formula  space group  system  method  remark  substitution energy [eV]
Ge3Si3N8  Imm2  B substituting for Si (6-fold site), 1 in 6  PET-OMat-S+D3(BJ) (machine-learned potential)  -  3.43
Ga5AlAs4Sb2  P1  Cd substituting for Ga (site 3 of 5), 1 in 10  r2SCAN+rVV10  doubtful: it includes the strain energy of another functional's geometry  1.07
ordered In0.5Ga0.5S0.25Se0.75  P3m1  Co_In (next to 1 Ga and 3 Se), 1 in 8  PET-OMat-S+D3(BJ) (machine-learned potential)  -  1.88
CuPt-ordered InGaP2  R3m  C substituting for P (next to 3 Ga and 1 In), under +1.5% of biaxial strain in the (0001) plane ({111} on the underlying cubic axes), 1 in 14  LDA  doubtful: it includes the strain energy of another functional's geometry  3.98